1. Na5SbS4I2 (#38): r2SCAN+rVV10 static dielectric constant 7.1
2. sodium lutetium fluoride (NaLuF4) (#14): r²SCAN static dielectric constant 8.1
3. BaGa2Si2O8 (#15): r²SCAN static dielectric constant 7.9; vs measured: BaGa2Si2O8 (phase not stated): static permittivity = 7.6 (ceramic, microwave frequency)
4. Cs2PbF4 (#41): r²SCAN static dielectric constant 10.2
5. pyrite-type SiN2: r²SCAN static dielectric constant 10.7
6. scandia (Sc2O3) (#167): r2SCAN+D4 static dielectric constant 18.6; vs measured: Sc2O3 (phase not stated): static permittivity = 14 (single crystal, 298 K, 50 Hz to 50 kHz)
7. K2Pb2Si2O7 (#164): r²SCAN static dielectric constant 8.5
8. K3AgBr4 (R3m): r2SCAN+rVV10 static dielectric constant 4.7
9. chromatite (calcium chromate): r²SCAN static dielectric constant 8.0
10. rubidium tetrafluoroaluminate (RbAlF4) (#127): r²SCAN static dielectric constant 6.3
11. RbNi2Se3 (#166): r²SCAN static dielectric constant 14.8
12. lithium zinc phosphide (LiZnP) (#186): r2SCAN+rVV10 static dielectric constant 18.2; vs measured: LiZnP (zincblende, F-43m): static permittivity = 9.6